Relaxed structures from a DFT study of chd adsorbed on Mo(110) precovered with 1.1 PhMe per nm²

They can include metastable forms and reference structures, such as a clean host or a free molecule. Learned potentials proposed many of the starting structures, and made any amorphous part.

A slab (C20H24Mo100), relaxed in rev-vdW-DF2 with the first 50 atoms held:
144
Lattice="13.6343 0 0 -4.5448 12.8545 0 0 0 25" pbc="T T F"
Mo 0 0 6
Mo 2.727 0 6
Mo 5.454 0 6
Mo 8.181 0 6
Mo 10.907 0 6
Mo -0.909 2.571 6
Mo 1.818 2.571 6
Mo 4.545 2.571 6
Mo 7.272 2.571 6
Mo 9.998 2.571 6
Mo -1.818 5.142 6
Mo 0.909 5.142 6
Mo 3.636 5.142 6
Mo 6.363 5.142 6
Mo 9.089 5.142 6
Mo -2.727 7.713 6
Mo 0 7.713 6
Mo 2.727 7.713 6
Mo 5.454 7.713 6
Mo 8.181 7.713 6
Mo -3.636 10.284 6
Mo -0.909 10.284 6
Mo 1.818 10.284 6
Mo 4.545 10.284 6
Mo 7.272 10.284 6
Mo 0.909 1.286 8.226
Mo 3.636 1.286 8.226
Mo 6.363 1.286 8.226
Mo 9.089 1.286 8.226
Mo 11.816 1.286 8.226
Mo 0 3.856 8.226
Mo 2.727 3.856 8.226
Mo 5.454 3.856 8.226
Mo 8.181 3.856 8.226
Mo 10.907 3.856 8.226
Mo -0.909 6.427 8.226
Mo 1.818 6.427 8.226
Mo 4.545 6.427 8.226
Mo 7.272 6.427 8.226
Mo 9.999 6.427 8.226
Mo -1.818 8.998 8.226
Mo 0.909 8.998 8.226
Mo 3.636 8.998 8.226
Mo 6.363 8.998 8.226
Mo 9.089 8.998 8.226
Mo -2.727 11.569 8.226
Mo 0 11.569 8.226
Mo 2.727 11.569 8.226
Mo 5.454 11.569 8.226
Mo 8.181 11.569 8.226
Mo -0.002 0.006 10.442
Mo 1.814 2.587 10.438
Mo 7.276 2.579 10.443
Mo 6.355 5.129 10.433
Mo 8.195 7.72 10.448
Mo -0.905 10.267 10.435
Mo 7.255 10.286 10.437
Mo 0.915 12.848 10.437
Mo 8.173 0.021 10.451
Mo -0.892 2.566 10.453
Mo 4.545 2.552 10.456
Mo 10.01 2.556 10.475
Mo 0.898 5.144 10.473
Mo 3.626 5.145 10.461
Mo 9.076 5.147 10.471
Mo 11.81 5.146 10.458
Mo -2.711 7.7 10.452
Mo 0.011 7.713 10.466
Mo 2.731 7.709 10.454
Mo 5.471 7.703 10.47
Mo 1.803 10.289 10.453
Mo 4.529 10.303 10.473
Mo 9.99 10.288 10.471
Mo 6.373 12.835 10.452
Mo -1.82 12.851 10.473
Mo 9.103 9.006 12.526
Mo 3.614 1.335 12.574
Mo 9.093 1.279 12.566
Mo 8.159 3.848 12.634
Mo -0.022 3.87 12.599
Mo 2.742 3.875 12.582
Mo 5.456 3.876 12.56
Mo 10.904 3.885 12.568
Mo -0.918 6.431 12.617
Mo 1.802 6.432 12.615
Mo 10.005 6.401 12.649
Mo 4.513 6.493 12.632
Mo -1.809 8.982 12.58
Mo 0.93 8.991 12.597
Mo 3.654 8.975 12.582
Mo 6.369 9.008 12.601
Mo -2.692 11.529 12.585
Mo 5.459 11.574 12.58
Mo 6.365 1.24 12.682
Mo 0.905 1.286 12.676
Mo 7.299 6.465 12.748
Mo 0 11.566 12.674
Mo 8.184 11.592 12.691
Mo 11.79 1.304 12.759
Mo 2.758 11.544 12.761
C 6.677 4.806 14.478
C 4.777 0.467 14.619
H 5.827 4.076 14.65
C 6.142 6.177 14.616
C -3.858 12.375 14.629
H 8.615 3.698 14.68
C -0.294 1.792 14.807
C 8.483 6.848 14.765
C 7.073 7.273 14.76
C 1.199 11.044 14.794
C 7.224 0.179 14.851
C 0.871 0.95 14.859
H 3.919 1.121 14.883
C 6.087 1.059 14.867
C 11.981 1.248 14.932
H 5.062 6.316 14.863
C 2.562 11.578 14.931
H -2.995 11.727 14.89
C 8.471 11.776 14.879
C 0.038 11.894 14.853
C 7.327 12.644 14.856
H 9.18 7.681 14.965
H 6.725 8.266 15.094
H 1.071 10.006 15.136
H 8.177 0.592 15.202
H -0.174 2.83 15.151
H 6.377 12.225 15.206
C 7.931 4.411 15.256
H 1.771 1.319 15.351
H 6.16 2.024 15.371
H 8.399 10.795 15.352
H -0.86 11.533 15.355
H 11.05 3.083 15.601
H 9.837 5.377 15.632
H 3.486 9.738 15.604
H 9.979 1.664 15.662
C 8.765 5.632 15.661
H 4.557 11.151 15.674
C 11.015 2.002 15.819
C 3.518 10.818 15.823
H 7.665 3.793 16.134
H 8.527 5.904 16.707
H 11.266 1.858 16.888
H 3.257 10.963 16.89

A slab (C20H24Mo100), relaxed in rev-vdW-DF2 with the first 50 atoms held:
144
Lattice="13.6343 0 0 -4.5448 12.8545 0 0 0 25" pbc="T T F"
Mo 0 0 6
Mo 2.727 0 6
Mo 5.454 0 6
Mo 8.181 0 6
Mo 10.907 0 6
Mo -0.909 2.571 6
Mo 1.818 2.571 6
Mo 4.545 2.571 6
Mo 7.272 2.571 6
Mo 9.998 2.571 6
Mo -1.818 5.142 6
Mo 0.909 5.142 6
Mo 3.636 5.142 6
Mo 6.363 5.142 6
Mo 9.089 5.142 6
Mo -2.727 7.713 6
Mo 0 7.713 6
Mo 2.727 7.713 6
Mo 5.454 7.713 6
Mo 8.181 7.713 6
Mo -3.636 10.284 6
Mo -0.909 10.284 6
Mo 1.818 10.284 6
Mo 4.545 10.284 6
Mo 7.272 10.284 6
Mo 0.909 1.286 8.226
Mo 3.636 1.286 8.226
Mo 6.363 1.286 8.226
Mo 9.089 1.286 8.226
Mo 11.816 1.286 8.226
Mo 0 3.856 8.226
Mo 2.727 3.856 8.226
Mo 5.454 3.856 8.226
Mo 8.181 3.856 8.226
Mo 10.907 3.856 8.226
Mo -0.909 6.427 8.226
Mo 1.818 6.427 8.226
Mo 4.545 6.427 8.226
Mo 7.272 6.427 8.226
Mo 9.999 6.427 8.226
Mo -1.818 8.998 8.226
Mo 0.909 8.998 8.226
Mo 3.636 8.998 8.226
Mo 6.363 8.998 8.226
Mo 9.089 8.998 8.226
Mo -2.727 11.569 8.226
Mo 0 11.569 8.226
Mo 2.727 11.569 8.226
Mo 5.454 11.569 8.226
Mo 8.181 11.569 8.226
Mo 0.013 0.012 10.447
Mo 4.554 2.566 10.435
Mo -1.816 5.137 10.445
Mo 6.377 5.144 10.44
Mo 0.012 7.712 10.442
Mo 5.441 7.693 10.444
Mo 1.831 10.289 10.447
Mo 7.267 10.273 10.428
Mo -1.807 12.832 10.437
Mo 8.164 0.008 10.465
Mo -0.911 2.581 10.46
Mo 1.831 2.561 10.467
Mo 7.265 2.587 10.453
Mo 10.008 2.566 10.455
Mo 0.888 5.147 10.454
Mo 3.627 5.146 10.477
Mo 9.098 5.137 10.468
Mo -2.716 7.71 10.472
Mo 2.717 7.729 10.462
Mo 8.186 7.715 10.458
Mo -0.894 10.285 10.476
Mo 4.548 10.275 10.467
Mo 9.983 10.295 10.469
Mo 6.379 12.839 10.472
Mo 0.896 12.853 10.455
Mo 0.912 1.301 12.531
Mo 9.12 1.285 12.588
Mo 11.798 1.3 12.619
Mo 0.007 3.846 12.592
Mo 8.203 3.839 12.592
Mo 2.704 3.873 12.585
Mo 10.907 3.858 12.596
Mo 4.58 6.438 12.565
Mo 7.28 6.405 12.577
Mo 9.991 6.421 12.584
Mo -1.848 9.033 12.585
Mo 3.668 8.999 12.588
Mo 6.389 8.995 12.579
Mo 9.102 8.982 12.649
Mo -2.726 11.563 12.617
Mo 0.025 11.568 12.591
Mo 2.737 11.561 12.579
Mo 5.431 11.621 12.62
Mo 3.667 1.282 12.669
Mo 5.466 3.832 12.685
Mo -0.893 6.434 12.701
Mo 1.859 6.405 12.749
Mo 0.91 8.989 12.697
Mo 6.399 1.265 12.755
Mo 8.201 11.6 12.76
C 7.599 9.97 14.49
C 3.882 3.067 14.619
C -0.676 8.186 14.594
H 6.773 9.204 14.649
C 7.031 11.326 14.618
H 9.525 8.882 14.742
C 4.89 0.811 14.822
C 6.337 2.83 14.838
C 0.342 5.957 14.845
H 5.945 11.449 14.847
C 9.355 12.04 14.774
C 7.942 12.44 14.759
C 6.242 1.369 14.932
C 3.711 1.635 14.85
H 2.996 3.689 14.876
C 5.179 3.681 14.871
C 1.666 6.554 14.94
C -0.865 6.75 14.877
C 1.774 7.999 14.9
H -1.56 8.813 14.853
C 0.609 8.825 14.885
H 0.944 0.036 14.96
H 12.122 0.58 15.07
H 7.287 3.263 15.179
H 0.255 4.916 15.185
H 2.721 8.439 15.233
H 0.237 12.628 15.17
H 2.807 1.271 15.342
H 5.246 4.669 15.331
C 8.842 9.603 15.299
H 0.639 9.817 15.342
H 2.465 5.988 15.426
H 10.668 6.786 15.418
H 8.269 1.007 15.612
H 2.695 12.414 15.592
H 11.466 5.22 15.68
C -2.022 6.309 15.739
H -2.897 10.604 15.654
C 9.661 10.842 15.683
C 7.245 0.643 15.8
H 8.56 9.006 16.185
H 9.425 11.124 16.727
H -1.847 6.58 16.799
H 7.013 0.792 16.873

A slab (C20H24Mo100), relaxed in rev-vdW-DF2 with the first 50 atoms held:
144
Lattice="13.6343 0 0 -4.5448 12.8545 0 0 0 25" pbc="T T F"
Mo 0 0 6
Mo 2.727 0 6
Mo 5.454 0 6
Mo 8.181 0 6
Mo 10.907 0 6
Mo -0.909 2.571 6
Mo 1.818 2.571 6
Mo 4.545 2.571 6
Mo 7.272 2.571 6
Mo 9.998 2.571 6
Mo -1.818 5.142 6
Mo 0.909 5.142 6
Mo 3.636 5.142 6
Mo 6.363 5.142 6
Mo 9.089 5.142 6
Mo -2.727 7.713 6
Mo 0 7.713 6
Mo 2.727 7.713 6
Mo 5.454 7.713 6
Mo 8.181 7.713 6
Mo -3.636 10.284 6
Mo -0.909 10.284 6
Mo 1.818 10.284 6
Mo 4.545 10.284 6
Mo 7.272 10.284 6
Mo 0.909 1.286 8.226
Mo 3.636 1.286 8.226
Mo 6.363 1.286 8.226
Mo 9.089 1.286 8.226
Mo 11.816 1.286 8.226
Mo 0 3.856 8.226
Mo 2.727 3.856 8.226
Mo 5.454 3.856 8.226
Mo 8.181 3.856 8.226
Mo 10.907 3.856 8.226
Mo -0.909 6.427 8.226
Mo 1.818 6.427 8.226
Mo 4.545 6.427 8.226
Mo 7.272 6.427 8.226
Mo 9.999 6.427 8.226
Mo -1.818 8.998 8.226
Mo 0.909 8.998 8.226
Mo 3.636 8.998 8.226
Mo 6.363 8.998 8.226
Mo 9.089 8.998 8.226
Mo -2.727 11.569 8.226
Mo 0 11.569 8.226
Mo 2.727 11.569 8.226
Mo 5.454 11.569 8.226
Mo 8.181 11.569 8.226
Mo -0.905 2.567 10.434
Mo 0.905 5.141 10.431
Mo 6.366 5.142 10.446
Mo 9.069 5.144 10.439
Mo 2.724 7.718 10.436
Mo -3.621 10.292 10.427
Mo 4.547 10.295 10.438
Mo 6.358 12.844 10.444
Mo 2.707 0.01 10.461
Mo 8.174 0.002 10.472
Mo 13.616 0 10.455
Mo 1.812 2.59 10.46
Mo 4.557 2.567 10.452
Mo 7.279 2.575 10.465
Mo 10.006 2.562 10.458
Mo 3.623 5.139 10.474
Mo 11.809 5.154 10.48
Mo 0.01 7.69 10.459
Mo 5.458 7.713 10.467
Mo 8.188 7.696 10.467
Mo 10.897 7.732 10.455
Mo -0.886 10.261 10.47
Mo 1.833 10.28 10.454
Mo 7.289 10.275 10.473
Mo 0.904 12.851 10.451
Mo 3.672 1.259 12.592
Mo 6.361 1.285 12.617
Mo 9.07 1.277 12.59
Mo 2.752 3.812 12.579
Mo 5.446 3.834 12.591
Mo 8.196 3.837 12.599
Mo 10.878 3.863 12.574
Mo -0.905 6.444 12.567
Mo 4.557 6.363 12.574
Mo -1.845 8.993 12.589
Mo 6.357 9.034 12.556
Mo -2.716 11.565 12.563
Mo -0.006 11.584 12.589
Mo 2.704 11.573 12.59
Mo 5.453 11.582 12.573
Mo 8.2 11.578 12.584
Mo 11.833 1.286 12.682
Mo 0.014 3.83 12.665
Mo 1.822 6.447 12.679
Mo 7.298 6.424 12.688
Mo 10.008 6.425 12.739
Mo 3.629 8.997 12.667
Mo 9.063 9.005 12.704
Mo 0.937 1.266 12.751
Mo 0.888 9.019 12.759
H 6.517 7.048 14.342
C 12.055 3.051 14.616
C 3.367 7.16 14.622
C 8.536 5.995 14.717
C 10.038 8 14.743
C 13.072 0.802 14.825
C 0.88 2.825 14.819
C -0.28 3.678 14.848
C 0.922 7.478 14.826
C 3.581 8.588 14.847
C 2.431 9.45 14.814
C 0.788 1.365 14.928
C 11.893 1.624 14.864
H 11.17 3.673 14.873
H 4.217 6.493 14.884
C 2.051 6.586 14.869
C 9.89 6.556 14.892
C 1.061 8.935 14.933
C 8.87 8.866 14.92
H 8.466 4.946 15.044
H -2.609 8.405 15.014
H 1.832 3.253 15.163
C 7.358 6.834 15.155
H -0.044 7.077 15.165
H 2.571 10.481 15.168
H 8.424 12.619 15.172
H 10.983 1.248 15.335
H -0.225 4.65 15.344
H 4.494 8.933 15.334
H 9.133 9.861 15.303
H 1.96 5.611 15.351
H 10.638 5.997 15.461
H 2.822 1.008 15.596
H 0.166 10.777 15.641
H -2.75 12.415 15.587
C 7.729 8.221 15.685
H 6.84 8.878 15.679
H -0.923 9.378 15.705
C 1.799 0.644 15.791
C 0.122 9.694 15.844
H 6.745 6.267 15.876
H 8.03 8.1 16.747
H 1.575 0.796 16.865
H 0.392 9.53 16.906

A slab (C20H24Mo100), relaxed in rev-vdW-DF2 with the first 50 atoms held:
144
Lattice="13.6343 0 0 -4.5448 12.8545 0 0 0 25" pbc="T T F"
Mo 0 0 6
Mo 2.727 0 6
Mo 5.454 0 6
Mo 8.181 0 6
Mo 10.907 0 6
Mo -0.909 2.571 6
Mo 1.818 2.571 6
Mo 4.545 2.571 6
Mo 7.272 2.571 6
Mo 9.998 2.571 6
Mo -1.818 5.142 6
Mo 0.909 5.142 6
Mo 3.636 5.142 6
Mo 6.363 5.142 6
Mo 9.089 5.142 6
Mo -2.727 7.713 6
Mo 0 7.713 6
Mo 2.727 7.713 6
Mo 5.454 7.713 6
Mo 8.181 7.713 6
Mo -3.636 10.284 6
Mo -0.909 10.284 6
Mo 1.818 10.284 6
Mo 4.545 10.284 6
Mo 7.272 10.284 6
Mo 0.909 1.286 8.226
Mo 3.636 1.286 8.226
Mo 6.363 1.286 8.226
Mo 9.089 1.286 8.226
Mo 11.816 1.286 8.226
Mo 0 3.856 8.226
Mo 2.727 3.856 8.226
Mo 5.454 3.856 8.226
Mo 8.181 3.856 8.226
Mo 10.907 3.856 8.226
Mo -0.909 6.427 8.226
Mo 1.818 6.427 8.226
Mo 4.545 6.427 8.226
Mo 7.272 6.427 8.226
Mo 9.999 6.427 8.226
Mo -1.818 8.998 8.226
Mo 0.909 8.998 8.226
Mo 3.636 8.998 8.226
Mo 6.363 8.998 8.226
Mo 9.089 8.998 8.226
Mo -2.727 11.569 8.226
Mo 0 11.569 8.226
Mo 2.727 11.569 8.226
Mo 5.454 11.569 8.226
Mo 8.181 11.569 8.226
Mo 0.012 0.007 10.445
Mo 7.268 2.579 10.44
Mo 11.813 5.134 10.447
Mo 9.096 5.154 10.448
Mo 0.01 7.711 10.439
Mo 5.436 7.697 10.435
Mo 7.267 10.273 10.429
Mo 0.903 12.848 10.448
Mo 8.171 0.005 10.468
Mo 1.822 2.573 10.459
Mo 4.557 2.554 10.453
Mo 9.995 2.576 10.468
Mo 12.72 2.58 10.459
Mo 0.891 5.148 10.454
Mo 3.633 5.14 10.478
Mo 6.381 5.139 10.455
Mo -2.721 7.711 10.472
Mo 2.713 7.73 10.456
Mo 8.174 7.716 10.466
Mo -0.903 10.287 10.471
Mo 1.828 10.294 10.453
Mo 4.545 10.277 10.471
Mo 9.981 10.295 10.469
Mo -1.808 12.849 10.456
Mo 6.385 12.837 10.465
Mo 0.92 1.309 12.537
Mo 3.637 1.292 12.589
Mo 9.141 1.252 12.609
Mo 11.809 1.309 12.615
Mo 0.014 3.857 12.595
Mo 2.724 3.851 12.57
Mo 10.913 3.859 12.581
Mo 4.553 6.447 12.558
Mo 7.255 6.418 12.582
Mo 9.988 6.42 12.57
Mo -1.852 9.04 12.588
Mo 3.66 8.998 12.585
Mo 6.378 8.997 12.583
Mo 9.091 8.989 12.644
Mo -2.724 11.56 12.643
Mo -0.01 11.583 12.58
Mo 2.716 11.565 12.587
Mo 5.419 11.625 12.624
Mo 6.371 1.305 12.692
Mo 8.172 3.856 12.681
Mo -0.897 6.432 12.69
Mo 0.906 8.986 12.69
Mo 5.426 3.871 12.753
Mo 1.845 6.414 12.755
Mo 8.203 11.609 12.766
C 7.587 9.958 14.482
C 7.936 2.046 14.586
C -0.701 8.176 14.586
H 6.752 9.202 14.644
C 7.035 11.32 14.624
H 9.513 8.859 14.72
H 8.821 1.414 14.847
C 5.497 2.278 14.836
C 0.308 5.942 14.838
H -1.583 8.807 14.846
H 5.947 11.448 14.847
C 9.363 12.01 14.79
C 7.954 12.422 14.778
C 6.644 1.399 14.87
C 8.123 3.472 14.869
C 5.631 3.724 14.942
C 6.96 4.3 14.902
C 1.632 6.539 14.945
C -0.896 6.742 14.866
C 1.745 7.981 14.913
C 0.586 8.815 14.88
H -3.579 12.849 14.979
H 12.145 0.564 15.091
H 4.539 1.857 15.173
H 0.22 4.9 15.177
H 7.065 5.337 15.242
H 2.692 8.418 15.249
H 9.052 3.819 15.329
C 8.828 9.574 15.286
H 0.613 9.806 15.337
H 4.826 4.293 15.411
H 2.432 5.96 15.412
H 10.625 6.766 15.366
H 2.827 12.274 15.382
H 1.074 12.51 15.635
C 6.603 0.146 15.709
H 11.436 5.206 15.653
C -2.067 6.298 15.708
H -2.909 10.559 15.674
C 9.65 10.802 15.691
H 8.543 8.961 16.161
H 9.402 11.078 16.734
H 6.795 0.379 16.775
H -1.919 6.576 16.77
